| Compound | Symmetry | Theory | Result |
|---|---|---|---|
| ErNiGe3 | Cmmm | r2SCAN | imaginary dielectric function ε_2 (interband only) at 0.5 eV 31; imaginary dielectric function ε_2 (interband only) at 0.75 eV 27; imaginary dielectric function ε_2 (interband only) at 1 eV 21; imaginary dielectric function ε_2 (interband only) at 1.25 eV 26; imaginary dielectric function ε_2 (interband only) at 1.5 eV 25; imaginary dielectric function ε_2 (interband only) at 2 eV 21 |
| SrRu2O6 | P-31m | r2SCAN | energy separation to the next valence band of the same spin 0.00 eV |
| AuAs3 | Pmm2 | r2SCAN | n(Au 5d) per atom summed over filled states 9.5; mean energy of the filled gold 5d states measured from the Fermi level -4.73 eV; n(As 4s) per atom summed over filled states 1.8; mean energy of the filled arsenic 4s states measured from the Fermi level -10.88 eV; n(As 4p) per atom summed over filled states 3.3; mean energy of the filled arsenic 4p states measured from the Fermi level -3.78 eV |
| C13H14Cl2N2Pb | P2_1/m | r2SCAN+rVV10 | EFG V_zz (N) -7.69 ×10²¹ V/m²; (V_xx − V_yy)/V_zz at the N site 0.19; N quadrupolar coupling magnitude 3.80 MHz; N NQR frequency ν_NQR (highest line) 3.03 MHz; EFG V_zz (Pb) 4.33 ×10²¹ V/m²; (V_xx − V_yy)/V_zz at the Pb site 0.11 |
| RbNa2PuI6 | R3 | HSE06 | calculated direct band gap 2.93 eV |
| SrCaTiO4 | I4mm | r2SCAN shifted to the HSE06 gap | ordinary refractive index at 589 nm 2.11; refractive index n in the crystallographic c direction at λ = 589 nm 2.14 |
| NaAlSiS4 | Cmcm | r2SCAN shifted to the HSE06 gap | refractive index for 589 nm light polarised parallel to the a-axis 2.05; n_b(589 nm) 2.15; refractive index n in the crystallographic c direction at λ = 589 nm 2.15 |
| Mo2CrPd8 | C2/m | r2SCAN | d ln M/d ln V 0.79; incompressibility K 192 GPa |
| SrRu2Ge2B | P4/mmm | r2SCAN | unscreened Drude plasma frequency ħω_p 3.69 eV; minimum unscreened plasma energy over polarizations 3.61 eV; lowest plasmon energy 16.39 eV; solar absorptivity of the opaque material 53 %; T_vis of a 10 nm film 36 %; width of the photon-energy range with hyperbolic dispersion 0.00 eV |
| Ni8GeSi2 | Immm | r2SCAN | L* 82; CIELAB red-green coordinate a* 0.00; CIE b* 12; C* value in CIELAB color space 12 |
| Ba2Pd4As3P | P-4m2 | r2SCAN | ρ × λ (worst axis) 116 ×10⁻¹⁶ Ω m² |
| C5H18N2O21Se6V3 | P1 | HSE06 | calculated direct band gap 3.88 eV |
| TcBr2 | C2/m | r2SCAN+rVV10 shifted to the HSE06 gap | refractive index in the long-wavelength limit 2.35; electronic contribution to the dielectric constant 5.53; optical constant n at 589 nm 2.51; long-wavelength birefringence 0.251; optical birefringence at 589 nm 0.329; absorption threshold for vertical transitions at α = 1 μm⁻¹ 2.69 eV |
| Ti6Sn2C | P-3m1 | r2SCAN | mean Bader effective charge Q_B of Ti 0.92 e; mean Bader effective charge Q_B of Sn -1.67 e; mean Bader effective charge Q_B of C -2.16 e |
| CuInTeS | R3m | r2SCAN+rVV10 | nearest-neighbour Cu–S distance 2.30 Å; nearest-neighbour Cu–Te distance 2.52 Å; nearest-neighbour In–S distance 2.61 Å |
| Cu2ZnO4 | I4_1/a | r2SCAN | EFG V_zz (Cu) -8.86 ×10²¹ V/m²; (V_xx − V_yy)/V_zz at the Cu site 0.33; Cu quadrupolar coupling magnitude 47.1 MHz; Cu NQR frequency ν_NQR (highest line) 24.0 MHz; EFG V_zz (Zn) 5.25 ×10²¹ V/m²; (V_xx − V_yy)/V_zz at the Zn site 0.00 |